First-principles data

[PBE0-D3(BJ)//ωB97X-D3(BJ) (ωB97X-V for some structures)] reactant complex of the gas-phase oxidative addition MoCp(CO)(NO) + HBr → MoHCpBr(CO)(NO), total electron spin 0 (remark: not checked against measurements): H(298 K) − ΣH(free reactants, 298 K) = -83.5 kJ/mol
[PW6B95-D3(BJ)//ωB97X-D3(BJ)] the product complex of the gas-phase protolysis NbCp(CO)4 + HCl → NbCl(CO)4 + CpH, singlet (remark: not checked against measurements): H(298 K) − ΣH(free reactants, 298 K) = 75.0 kJ/mol
[PW6B95-D3(BJ)//ωB97X-D3(BJ)] post-reactive complex for In(CH3)3 + SiF4 → In(CH3)2F + SiF3CH3 (ligand exchange, gas phase), total electron spin 0 (remark: not checked against measurements): H(298 K) − ΣH(free reactants, 298 K) = -45.9 kJ/mol
[PW6B95-D3(BJ)//ωB97X-D3(BJ)] complex of Al(C2H5)3 with atomic hydrogen that precedes the gas-phase abstraction yielding Al(C2H4)(C2H5)2 and H2, multiplicity: doublet (remark: not checked against measurements): H(298 K) − ΣH(free reactants, 298 K) = -77.7 kJ/mol
[PW6B95-D3(BJ)//ωB97X-D3(BJ)] the reactant complex of the gas-phase ligand exchange WBr5 + TiCl4 → WBr4Cl + TiBrCl3, doublet (remark: not checked against measurements; strong spin-orbit coupling is left out): H(298 K) − ΣH(free reactants, 298 K) = -23.7 kJ/mol
[PW6B95-D3(BJ)//ωB97X-D3(BJ)] reactant-side complex (gas-phase insertion, Ta(CH3)3Cl2 + GeH2 → Ta(GeH2CH3)(CH3)2Cl2), total electron spin 0 (remark: not checked against measurements): H(298 K) − ΣH(free reactants, 298 K) = -105.4 kJ/mol
[PW6B95-D3(BJ)//ωB97X-D3(BJ)] reactant complex of the gas-phase insertion TaH3Cp2 + SiH2 → TaH2(SiH3)Cp2, total electron spin 0 (remark: not checked against measurements): H(298 K) − ΣH(free reactants, 298 K) = -121.7 kJ/mol
[PW6B95-D3(BJ)//ωB97X-D3(BJ)] pre-reaction complex of the gas-phase ligand exchange SiH2(OCH3)2 + AlH3 → SiH3OCH3 + AlH2(CH3O), total electron spin 0 (remark: not checked against measurements): H(298 K) − ΣH(free reactants, 298 K) = -94.0 kJ/mol
[r2SCAN-D4//ωB97X-D3(BJ)] pre-reaction complex for the gas-phase abstraction reaction Ta(CH3)3Cl2 + CH3 → Ta(CH3)3Cl + CH3Cl, multiplicity: doublet (remark: not checked against measurements; strong spin-orbit coupling is left out): H(298 K) − ΣH(free reactants, 298 K) = 0.5 kJ/mol
[PBE0-D3(BJ)//ωB97X-D3(BJ)] reaction intermediate for the protolytic cleavage RhF6 + HCl → RhClF5 + HF (gas phase), quartet state, no reacting bonds besides the old Rh-F and the new H-F (remark: not checked against measurements): H(298 K) − ΣH(free reactants, 298 K) = -59.1 kJ/mol
[PW6B95-D3(BJ)//ωB97X-D3(BJ)] the product complex of the gas-phase reaction Al(CH3CH(CH3)O)(CH3)2 + Si(NH2)(OSiH3)3 → Al(CH3CH(CH3)O)(CH3)(NH2) + Si(CH3)(OSiH3)3, singlet; second reactant: a molecular model of an amino group on oxide; surface modeled: silicon oxynitride (remark: not checked against measurements): H(298 K) − ΣH(free reactants, 298 K) = -132.7 kJ/mol
[PBE0-D3(BJ)//ωB97X-D3(BJ)] pre-reaction complex of Pt(acac)2 with HN(CH3)2 in the gas-phase protolysis giving Pt(N(CH3)2)(acac) and Hacac, singlet; Hacac: acetylacetone (enol), acac: acetylacetonate (remark: not checked against measurements): H(298 K) − ΣH(free reactants, 298 K) = -32.8 kJ/mol
[PBE0-D3(BJ)//ωB97X-D3(BJ)] reactant complex of the gas-phase abstraction Mo(PhEt)2 + CH3 → Mo(cyclo[C(CHCH3)CHCHCHCHCH])(PhEt) + CH4, doublet; PhEt: ethylbenzene (remark: not checked against measurements): H(298 K) − ΣH(free reactants, 298 K) = -5.8 kJ/mol
[ωB97M-V//ωB97X-D3(BJ)] reactant complex of the gas-phase oxygen transfer NbHCp2 + N2O → NbH(O)Cp2 + N2, triplet electronic state (remark: not checked against measurements): H(298 K) − ΣH(free reactants, 298 K) = -39.0 kJ/mol
[r2SCAN-D4//ωB97X-D3(BJ)] the product complex of the gas-phase protolysis MnCp2 + PH3 → Mn(PH2)Cp + CpH, sextet (remark: not checked against measurements; a ground state's spin is unsure): H(298 K) − ΣH(free reactants, 298 K) = 35.1 kJ/mol
[PW6B95-D3(BJ)//ωB97X-D3(BJ)] an intermediate of the gas-phase abstraction Ta(CH3)3Cl2 + SiCl3 → Ta(CH3)3Cl + SiCl4, doublet, with both the old and the new bonds, off the path (remark: not checked against measurements; strong spin-orbit coupling is left out): H(298 K) − ΣH(free reactants, 298 K) = -26.4 kJ/mol